Simulation summary

* SiO2 film on (1-100)-oriented 4H-SiC, C atom (bonded to 3 Si at 1.84 Å; 5.8 Å from the defect's centre; 1.2 Å into the 4H-SiC from the interface) at interstitial C (charge +1; spin moment 1 μB; 3.5 Å into the amorphous SiO2 from the interface) in a stack: HSE (remark: one small model of the interface; atoms move off their sites) net charge on C from ground-state IAO population analysis -0.83 e